Calculated properties

Formula  Space group  Case  Functional  Density of states within about 0.2 eV of the Fermi level [states/eV per atom]
LaSc$_{2}$Al$_{2}$  P4/mbm  (100) surface, 8.5 Å thick  DFT (r2SCAN)  1.144